At the r2SCAN level, Cd2HgTe4Zn (space group Cm) (+1.5% [001]/[010] shear strain) shows a hole mass (harmonic mean over directions) of 0.159 m_e, an energy relative to the unstrained cell of 0.424 meV/atom and a shear stress of 0.270 GPa.
According to GFN1-xTB (tight binding), TaSi6CGe6 (space group Cm) has a density of states within about 0.4 eV of the Fermi level of 0.513 states/eV per atom.
At the PET-OMAD-S (machine-learned potential) level, Cd2SSe3Sn (space group Cm) (ordering with Cm symmetry, 50% of pairs unlike) shows a shear modulus (Hill average) of 14.84 GPa, a Young's modulus (Hill average) of 38.32 GPa, a highest zone-centre vibration of the computed cell of 285.6 cm⁻¹, an energy relative to the P1 order of 46.15 meV/atom, a Poisson's ratio (Hill average) of 0.291 and a longitudinal speed of sound in a polycrystal of 3.050 km/s.
At the HSE06 level, monoclinic Cu2S3Si (ε_biax = +3% in the (001) plane, all other strains zero) shows a mean distance to the nearest neighbour of 2.203 Å, a shortest distance from Cu to its first shell of neighbours of 2.316 Å and a longest distance from Cu to its first shell of neighbours of 2.538 Å.
At the HSE06 level, CsSbN2 (space group Fd-3m) shows a calculated smallest direct gap of 1.387 eV.
According to PBEsol+D3, ClNa (space group R3m) (-1.5% biaxial strain parallel to (11-20)) has a mean electron mass of 0.48 electron masses.
According to PBEsol+DMFT, CGaMnNb (space group P-6m2) (cell parameters taken from VMnGaC) has a largest lasting moment of a d shell in the paramagnet of 0.702 μB, a largest instantaneous moment of a d shell of 1.993 μB and a mass enhancement of the quasiparticles of 1.741.
At the PBEsol level, Ir3Ta4 (space group P6/mmm) shows a volume of 16.2 Å³ per atom.